Simulation summary

| formula | symmetry | case | theory | ρ0λ within the basal plane [10⁻¹⁶ Ω m²] | c-axis resistivity–mean free path product [10⁻¹⁶ Ω m²] | ΔE vs. the undeformed cell [meV atom⁻¹] | ⟨σ∥⟩ (tension positive) [GPa] |
|---|---|---|---|---|---|---|---|
| rock salt lanthanum monosulfide | Fm-3m | (001) biaxial strain, ε = +1% | GGA-PBEsol | 11.28 | 10.69 | 3.585 | 2.254 |